DFT results

NbFr2SeBr5 [I4mm]
functional: DFT-PBEsol
E_form: -1.4 eV per atom

NiCo8Fe2Mn(010) slab [Cmm2], thickness t = 10.5 Å
functional: HSE12
computed VBM–CBM gap: 0.0 eV

Ge3O4, (010) film, thickness ≈ 12 Å
functional: DFT-r2SCAN
CBM depth below vacuum: 4.0 eV

LaPtAuAl2, (100) film, about 9 Å thick (on the ordered crystal's own axes)
functional: WC
DOS near EF (about ±0.2 eV): 0.621 states/eV per atom

Y3MgN(10-10) slab [R-3c], thickness t = 5.9 Å
functional: SevenNet-l3i5 (machine-learned potential)
remark: doubtful
E_surf: 0.8 J/m2

ZnIn2SeS3 [Cm]
functional: PET-OMat-S (machine-learned potential)
shear modulus (VRH average): 20.23 GPa
VRH-averaged elastic modulus E: 51.64 GPa
highest zone-center phonon frequency of the computed cell: 303.1 cm-1
ΔH_mix relative to ZnIn2Se4 (P-42m) and ZnIn2S4 (P-42m): 1.553 meV per atom
ν_VRH: 0.276
polycrystalline longitudinal elastic wave velocity vl: 3.880 km/s

cubic inverse perovskite Ca3GeO
functional: BEEF-vdW
polycrystalline longitudinal elastic wave velocity vl: 6.063 km/s
transverse elastic wave velocity in the polycrystal: 3.861 km/s
Debye temperature from elastic constants: 453.8 K

W2Ag2CuAl3 [P4mm], V substituting for W (next to 4 Ag, 4 Al and 4 Cu), 1 in 8
functional: DFT-r2SCAN
lattice constant a: 3.801 Å
lattice constant c: 8.402 Å
⟨d⟩ from the doped site to its 12 NNs: 2.763 Å
volume change per atom: 0.172 %

YbZnSn, (11-20) film, about 9 Å thick
functional: DFT-PBEsol
computed VBM–CBM gap: 0.0 eV

Zr2HfSTe5 [Cm], sheet, 1-layer
functional: r2SCAN+D3(BJ)
DOS near EF (about ±0.2 eV): 0.197 states/eV per atom

TaRuCoAl [F-43m], Ni substituting for Co, 1 in 8
functional: DFT-PBEsol
DOS near EF (about ±0.4 eV): 0.627 states/eV per atom
degree of spin polarisation around EF: 25.21 %
net spin magnetisation per cell: 5.823 Bohr magnetons
highest spin magnetic moment among all atomic sites: 0.812 Bohr magnetons

ordered In0.6Ga0.4Te(110) slab [I4/mmm], thickness t = 12.1 Å
functional: DFT (LDA)
WF: 4.8 eV